Computed values

| formula | space group | functional | elastic stiffness constant C44 [GPa] |
|---|---|---|---|
| ZrNb4VN6 | P3m1 | PET-OMat-S (machine-learned potential) | 136.9 |